Calculated properties

With r2SCAN+rVV10, we obtain for the (001) facet of monoclinic Bi$_{2}$AlCs$_{3}$ (space group C2/m, no. 12) a surface energy γ of 0.21 J m-2. Calculations on the (211) facet of tetragonal SnGaAgSiP$_{4}$ (space group I$\bar{4}$, no. 82) with DFT-r2SCAN (remark: may be polar) yield a surface energy γ of 0.88 J m-2. Calculations on the (310) facet of tetragonal Y$_{5}$GeTe$_{4}$ (space group I4/m, no. 87) with r2SCAN+rVV10 yield a surface energy γ of 0.68 J m-2. Calculations on the (100) facet of cubic BiSc$_{3}$N (space group Pm$\bar{3}$m, no. 221) with DFT-r2SCAN yield a surface energy γ of 0.81 J m-2.